| crystal | symmetry | method | bulk modulus [GPa] | lab value |
|---|---|---|---|---|
| ScInN2 | P4/mmm | WC | 189 | - |
| NbGe<sub>2</sub> | Fddd | MACE-MPA-0 (machine-learned potential) | 181 | - |
| Al<sub>2</sub>PSb | P-4m2 | DFT-PBEsol | 67 | - |
| Pd | Fm-3m | DFT-PBEsol | 206 | bulk modulus 180 GPa (fcc) |
| low quartz (SiO<sub>2</sub>) | - | PBE+D3(BJ) | 44 | bulk modulus 37.7 GPa (α-quartz, 293 K, adiabatic, Hill average from single-crystal elastic constants, resonance) |
| CdZn3Se4 | P-43m | r2SCAN+D3(BJ) | 64 | - |
| NaBSe<sub>2</sub> | Amm2 | DFT-PBE | 21 | - |
| B1 CdTe | - | WC | 67 | bulk modulus 68.7 GPa (6-coordinate, high-pressure phase) |